{"formula": "Mn2CoGe", "sg": "P4/mmm", "xc": "r2SCAN", "reflectance (450 nm) [%]": 48, "reflectance (550 nm) [%]": 48, "reflectance (633 nm) [%]": 51, "reflectance (650 nm) [%]": 52}